Calculated properties

Q: What does GW (G₀W₀@PBE) give for wurtzite aluminum nitride (P6<sub>3</sub>mc)?
A: The theoretical energy gap is 5.71 eV.
When it is measured, the band gap is 6.1 eV.

Task: estimate the rigid-ion Morse (force field) result for Mg4ZrSiO8 (C2/m).
Answer: modulus of rigidity (Hill average) 62.50 GPa, Young's modulus (Voigt–Reuss–Hill average) 163.9 GPa, ν<sub>VRH</sub> 0.311, polycrystalline longitudinal sound velocity 7.873 km s⁻¹, polycrystalline transverse sound velocity 4.123 km s⁻¹ and elastic Debye temperature θ<sub>D</sub> 615.3 K